Calculated properties

KCoO2 (space group Cmme) (+2% biaxial strain in the (110) plane) was studied in DFT-PBEsol (remark: doubtful), where its directional harmonic mean hole mass ⟨1/m_h*⟩⁻¹ equals 1.044 m_0.
ZrTi3O8 (space group Cmmm) (-0.8% biaxial strain in the (010) plane) was studied in vdW-DF, where its directional harmonic mean hole mass ⟨1/m_h*⟩⁻¹ equals 2.593 m_0.
tetragonal Cu2CdSiSe4 (space group I-4) (+2.4% (001) biaxial strain) was studied in DFT-PBEsol, where its directional harmonic mean hole mass ⟨1/m_h*⟩⁻¹ equals 0.166 m_0, its E(ε) − E(0) equals 4.940 meV per atom and its mean in-plane normal stress in the tension-positive convention equals 1.499 GPa.
Within DFT-PBEsol, SrCaHfTiO6 (space group F-43m) (remark: doubtful) is found to have a directional harmonic mean hole mass ⟨1/m_h*⟩⁻¹ of 1.176 m_0.
When GaSb (F-43m) at ambient pressure is measured, the hole mass is 0.4 m_e (approximate). zincblende GaSb (space group F-43m) (at a pressure of 3 GPa) was studied in DFT-PBEsol, where its directional harmonic mean hole mass ⟨1/m_h*⟩⁻¹ equals 0.055 m_0.
Y3Sc4N7 (space group C2/m) was studied in mBJ, where its directional harmonic mean hole mass ⟨1/m_h*⟩⁻¹ equals 0.405 m_0.
Within rev-vdW-DF2, WMo3Se8 (space group Pmm2) (+1.5% biaxial strain in the (010) plane) is found to have a directional harmonic mean hole mass ⟨1/m_h*⟩⁻¹ of 0.886 m_0, an E(ε) − E(0) of 5.790 meV per atom and a mean in-plane normal stress in the tension-positive convention of 3.057 GPa.
Within r2SCAN+D3(BJ), monoclinic In8TeSSe6 (space group Cm) (+0.8% (100) biaxial strain) is found to have a directional harmonic mean hole mass ⟨1/m_h*⟩⁻¹ of 0.213 m_0.
trigonal Ga4TeSe3 (space group P3m1) (uniaxial [0001] strain of +0.5%) was studied in PBE+D3(BJ), where its directional harmonic mean hole mass ⟨1/m_h*⟩⁻¹ equals 0.157 m_0.
orthorhombic SnGeN2 (space group Ima2) (+1.5% biaxial strain in (001), no Poisson relaxation) was studied in DFT (r2SCAN), where its directional harmonic mean hole mass ⟨1/m_h*⟩⁻¹ equals 0.571 m_0.
orthorhombic RbKSe3 (space group Cmc21) (constrained to the RbKS3 lattice) was studied in DFT (r2SCAN), where its directional harmonic mean hole mass ⟨1/m_h*⟩⁻¹ equals 1.329 m_0.
Within DFT-PBE, trigonal SnSiO4 (space group P-3m1) (remark: doubtful) is found to have a directional harmonic mean hole mass ⟨1/m_h*⟩⁻¹ of 2.416 m_0.
hexagonal ScN (space group P63/mmc) (+0.75% (0001) biaxial strain) was studied in optB88-vdW, where its directional harmonic mean hole mass ⟨1/m_h*⟩⁻¹ equals 0.351 m_0, its E(ε) − E(0) equals 1.579 meV per atom and its mean in-plane normal stress in the tension-positive convention equals 2.464 GPa.
Within DFT (r2SCAN), Ti2N2ClBr (space group Pmm2) (remark: doubtful) is found to have a directional harmonic mean hole mass ⟨1/m_h*⟩⁻¹ of 0.351 m_0.
trigonal Mo2S3Te (space group P3m1) (-1.5% (0001) biaxial strain) was studied in vdW-DF2, where its directional harmonic mean hole mass ⟨1/m_h*⟩⁻¹ equals 1.286 m_0.
trigonal SnMgSeTe (space group P3m1) was studied in DFT-PBE, where its directional harmonic mean hole mass ⟨1/m_h*⟩⁻¹ equals 0.215 m_0.